Co2Cu5 (space group C2/m, no. 12), (100)-oriented surface, 4.1 Å film by HSE06 (remark: doubtful: the cells may be in different spin or electronic states, so their differences needn't come from the stated change) => net moment 0.55 μB/atom
InGeTe3 (space group P21/m) by HSE06 (remark: doubtful: it includes the strain energy of another functional's geometry) => energy of formation -0.14 eV/atom
IrAlF6 (space group R-3), Mn substituting for Ir, 1 in 4 by r²SCAN => lattice constant a 4.890 Å, lattice constant c 13.16 Å, mean distance from the doped site to its 6 nearest neighbours 1.984 Å, change in volume per atom 0.577 %
EuGaGe (space group P6_3/mmc, no. 194), Eu_i^{0}, 36-atom cell by r²SCAN => spin polarisation near the Fermi level 87.77 %, net spin moment of the cell 90.52 μB, largest spin moment on one atom 6.846 μB